Computed values

Calculations on rhombohedral Ta5V2C6Si (space group R3m, #160) (+1% biaxial strain parallel to (0001)) with PET-OMat-S (machine-learned potential) yield an energy relative to the unstrained cell of 3.216 meV/atom and a mean in-plane stress, positive in tension of 4.397 GPa.

With DFT (PBE), we obtain for tetragonal Fe5B2Si (space group I4/mcm, #140) a volume of 9.9 Å³ per atom.

Calculations on Ba3Mn2O8 (space group R-3m) (+1.5% uniaxial strain along [0001]) with WC (remark: doubtful) yield a hole mass (harmonic mean over directions) of 2.454 m_e.

With GW (G0W0@PBE), we obtain for cubic CdSe (space group F-43m, #216) (in the unit cell of CdS) a theoretical band gap of 1.61 eV. When unstrained CdSe (sphalerite, F-43m) is measured, the band gap is 1.7 eV (300 K, direct).